Simulation summary

| crystal | space group | method | result |
|---|---|---|---|
| C18H30Ni2O24Zn | C2 | r2SCAN+U+rVV10 | average net Bader charge per Zn atom 1.45 e; average net Bader charge per Ni atom 1.42 e; average net Bader charge per H atom 0.53 e; average net Bader charge per C atom 0.56 e; average net Bader charge per O atom -1.26 e |
| monoclinic NiCaSi | C2/m | r2SCAN meta-GGA | minimum Ni–Si interatomic distance 2.26 angstrom; minimum Ca–Ni interatomic distance 2.80 angstrom |
| Sc3NiIn | P63/mmc | r2SCAN meta-GGA | C11 114 GPa; C12 48.1 GPa; C13 48.2 GPa; C33 146 GPa; C44 54.7 GPa |
| CaPt2SnSi | P4/nmm | r2SCAN meta-GGA | bulk modulus 119 GPa |
| tetragonal PtRu₂Ta | P4/mmm | r2SCAN meta-GGA | modulus of elasticity in shear 175 GPa; modulus of elasticity in tension 440 GPa; Poisson ratio (ν) 0.26; density 16.3 g/cc; bulk modulus 303 GPa; A^U 0.50 |
| rhombohedral MnGeS₃O₁₂ | R3c | r2SCAN+U | effective mass of electrons in the (001) plane 0.56 m_0; effective mass of electrons along the crystallographic c axis 0.36 m_0 |
| Zr6SnO2F22 | P63mc | r2SCAN meta-GGA | effective mass of electrons in the (001) plane 45 m_0; effective mass of electrons along the crystallographic c axis 17 m_0 |
| La2Pt4AgP3 | P-4m2 | r2SCAN meta-GGA | Vzz at the La nucleus 2.64 ×10²¹ V/m²; lanthanum electric field gradient (EFG) asymmetry parameter 0.09; magnitude of the La quadrupole coupling constant 13.2 MHz; maximum lanthanum nuclear quadrupole resonance (NQR) frequency 2.82 MHz; Vzz at the Ag nucleus 4.38 ×10²¹ V/m²; silver electric field gradient (EFG) asymmetry parameter 0.00 |
| Pt2HfGa | Fm-3m | r2SCAN meta-GGA | total DOS at the Fermi energy calculated with SOC 0.49 per eV per atom |
| tetragonal BiPO₄ (bismuth phosphate) | I4₁/amd | r2SCAN meta-GGA | Vzz at the O nucleus 9.51 ×10²¹ V/m²; oxygen electric field gradient (EFG) asymmetry parameter 0.37; magnitude of the O quadrupole coupling constant 5.89 MHz; maximum oxygen nuclear quadrupole resonance (NQR) frequency 1.72 MHz |
| tetragonal CoTbC | P4₂/mmc | r2SCAN meta-GGA | free-carrier plasma frequency 0.89 eV; root mean square (RMS) electron velocity on the Fermi surface 1.54 ×10⁵ m/s; λ × ρ0 102 ×10⁻¹⁶ Ω m²; ωp,min 0.73 eV; highest plasma frequency ωp in any direction 0.97 eV; resistivity × MFP along the best axis 91.1 ×10⁻¹⁶ Ω m² |
| orthorhombic PtPd₃B | Imma | r2SCAN meta-GGA | ρ × λ (worst axis) 14.5 ×10⁻¹⁶ Ω m² |